Nb₂Ru₃Ge₂ [#160]
functional: r²SCAN
nearest neighbours (Nb–Ru): 2.56 Å
nearest neighbours (Ru–Ge): 2.56 Å

Pm6ZnSi2S14 [P3]
functional: r²SCAN
electron mass (in the ab plane): 1.1 m_e
electron mass (along c): 0.60 m_e